DFT results

AlRe$_{2}$ (I4/mmm), ideal stoichiometry
functional: PBEsol + transition-state theory with r2SCAN vibrations
remark: the same calculation in r2SCAN missed its lab check on diffusion in compounds; the path's top is no true saddle, so the barrier is a little low; a lower path may exist
Arrhenius activation energy at 300 °C of the net-transport (not tracer) diffusivity of Re (along c): 6.45 eV
log10 of the net-transport (not tracer) diffusivity of Re in cm²/s at 100 °C (along c): -86.0
log10 of the net-transport (not tracer) diffusivity of Re in cm²/s at 300 °C (along c): -55.6
log10 of the net-transport (not tracer) diffusivity of Re in cm²/s at 400 °C (along c): -47.2